- monoclinic zirconium(IV) oxide [P21/c], hydrogen-niobium pair (H_{i}–Nb_{Zr}), charge +1, spin 1/2, about C1 symmetry, nucleus: Zr with 7 O at 2.05 to 2.26 Å, 3.41 Å from the atom with the most spin: PBEsol on HSE06 geometries (remark: not checked against measurements) ⁹¹Zr nuclear quadrupole coupling constant (NQCC) -25.4 MHz
- ordered Hf0.5Zr0.5O2 [Pc], vacancy-tungsten pair (Vac_{O}–W_{Hf}), polar orthorhombic phase, Hf and Zr in alternate (001) planes, charge 0, spin 1, on the O site with 2 Hf and 2 Zr at a mean 2.19 Å, about C1 symmetry, nucleus: Zr with 7 O at 2.04 to 2.29 Å, 3.46 Å from the atom with the most spin: DD-PBE0 on HSE06 geometries (remark: not checked against measurements) ⁹¹Zr nuclear quadrupole coupling constant (NQCC) -20.7 MHz